DFT results

| Formula | Symmetry | Case | Functional | Remark | Result |
|---|---|---|---|---|---|
| Sc3Ru2Ni | #123 | Fe dopant on a Ni site, 1/4 substitution | WC | - | density of electronic states g(E) within roughly 0.4 eV on either side of the Fermi level 0.650 states/eV per atom; spin polarisation near the Fermi level -20.94 %; M_tot per cell 2.318 μ_B; maximum spin magnetic moment on a single atom 2.404 μ_B |
| ordered Au4AgIn0.5Ga0.5 | #12 | - | PBEsol | - | density of electronic states g(E) within roughly 0.4 eV on either side of the Fermi level 0.296 states/eV per atom; Au4AgGa–Au4AgIn mixing energy (Cmmm endmembers as reference) 2.535 meV per atom |
| ordered ZrW0.5Mo0.5C2 | #10 | neutral Zr vacancy defect (site 1 of 2), periodic cell with 32 atoms | PBEsol | - | density of electronic states g(E) within roughly 0.4 eV on either side of the Fermi level 0.331 states/eV per atom |
| CaScSe2 | #123 | Na dopant on a Ca site, 1/8 substitution | SCAN+rVV10 | - | density of electronic states g(E) within roughly 0.4 eV on either side of the Fermi level 0.411 states/eV per atom |
| Hf3Zr2VN6 | #99 | neutral vanadium vacancy defect, periodic cell with 48 atoms | PBEsol | not the ground state | density of electronic states g(E) within roughly 0.4 eV on either side of the Fermi level 0.340 states/eV per atom; spin polarisation near the Fermi level 13.69 %; M_tot per cell 3.804 μ_B; maximum spin magnetic moment on a single atom 1.141 μ_B |
| Sr2Ag3Zn | #69 | Na dopant on a Sr site (next to 8 Ag and 4 Zn), 1/12 substitution | r2SCAN | - | density of electronic states g(E) within roughly 0.4 eV on either side of the Fermi level 0.465 states/eV per atom |
| Ca2RhAl3 | #166 | - | mBEEF | - | density of electronic states g(E) within roughly 0.4 eV on either side of the Fermi level 0.478 states/eV per atom |
| Cr4NiGaS8 | #216 | neutral Ni-on-Cr antisite defect, periodic cell with 28 atoms | optPBE-vdW | - | density of electronic states g(E) within roughly 0.4 eV on either side of the Fermi level 0.481 states/eV per atom; spin polarisation near the Fermi level 43.35 %; M_tot per cell 19.28 μ_B; maximum spin magnetic moment on a single atom 2.728 μ_B |
| YScCu | P31m | - | HISS | - | density of electronic states g(E) within roughly 0.4 eV on either side of the Fermi level 0.433 states/eV per atom |
| La4RhPtTe2 | #10 | - | HSE06 | - | density of electronic states g(E) within roughly 0.4 eV on either side of the Fermi level 0.513 states/eV per atom |
| WNbS4 | #187 | neutral W vacancy defect, periodic cell with 24 atoms | GFN1-xTB (tight binding) | - | density of electronic states g(E) within roughly 0.4 eV on either side of the Fermi level 0.742 states/eV per atom |
| CsF2 | #139 | - | r2SCAN+SOC | - | density of electronic states g(E) within roughly 0.4 eV on either side of the Fermi level 0.549 states/eV per atom |
| HfNi2Si2 | #139 | Li dopant on a Si site, doped with 25% lithium | LDA | - | density of electronic states g(E) within roughly 0.4 eV on either side of the Fermi level 0.623 states/eV per atom |
| magnetite (Fe3O4) | #227 | P dopant on an O site, doped with 12.5% phosphorus | r2SCAN | - | density of electronic states g(E) within roughly 0.4 eV on either side of the Fermi level 0.494 states/eV per atom; spin polarisation near the Fermi level -96.98 %; maximum spin magnetic moment on a single atom 3.880 μ_B |
| ZrNb2MoS8 | #44 | neutral interstitial H, periodic cell with 24 atoms | r2SCAN+D3(BJ) | doubtful: the cells may be in different spin or electronic states, so their differences needn't come from the stated change | density of electronic states g(E) within roughly 0.4 eV on either side of the Fermi level 0.397 states/eV per atom; spin polarisation near the Fermi level -6.28 %; M_tot per cell 1.938 μ_B; maximum spin magnetic moment on a single atom 0.446 μ_B |
| RuPb2 | P4/mmm | - | r2SCAN+SOC | - | density of electronic states g(E) within roughly 0.4 eV on either side of the Fermi level 0.932 states/eV per atom |